## Cu substituting for Mo at the coincidence interface of tetragonal MoSi2(110) with β-Si3N4(0001), one solute atom per 0.53 nm², matched at 3:1 surface cells, rotated by 29.9°, Si3N4 strained by 3.1% and 2.8%
RPBE results
remark: not checked against measurements; an idealized interface, with no sites tried inside the Si3N4
E_seg,min (from a substitutional site in bulk MoSi₂, negative if bound): -3.08 eV

## a Si dangling bond (backed by two O and one Si) near the interface of SiO2 on Si(111), 1.4 Å into the amorphous SiO2 from interface 1, total charge +1, reaction: Si-H + H in a bond of the channel → bare Si + H2
HSE06 results
remark: one path at one site in one model; this method missed its lab check
E_TS − [E(DB⁰) + E(H₂, gas) + E(h⁺ at Si VBM)]: 0.36 eV
energy of the final state with respect to the bare neutral dangling bond, a free H₂ molecule and a hole at the silicon valence band maximum: -0.72 eV

## Al2SbAs [P-4m2], interstitial F, an ordered alloy
r²SCAN+rVV10 results
Bader charge of the F atom in charge state +1: -0.91 e
Bader charge of the F atom in charge state 0: -1.01 e
Bader charge of the F atom in charge state -1: -0.99 e

## Ge-centred dangling bond with Si₂Ge back-bonds near the SiO₂/Si₀.₂₅Ge₀.₇₅(001) interface with Si₀.₂₅Ge₀.₇₅ at its own relaxed lattice constant, 0.9 Å into the Si0.25Ge0.75 from interface 1, total charge 0, reaction: Ge-H → H in one of that atom's back bonds
r²SCAN + harmonic transition-state theory results
remark: one path at one site in one model; the products have a lower arrangement; only H's modes are counted, with one too many at the saddle; no tunnelling; the same calculation in HSE06 missed its lab check
k_H/k_D for the reverse reaction at 125 °C: 1.0
k_H/k_D for the reverse reaction at 400 °C: 1.0